First-principles data

With r2SCAN+D4, we obtain for Hg4SSe2Te (space group P-4m2, #115) a formation energy of -0.22 eV per atom.